Calculated properties

compound & symmetry & theory & resistivity's change with a tenth of the assumed scattering rate [%] & paramagnet's electronic thermal conductivity at 600 K by DMFT [W/(m K)] \\
\hline
Fe$_{2}$GdSi$_{2}$ & #139 & r2SCAN+DMFT at 600 K with a fixed double counting & 29 & 13.2 \\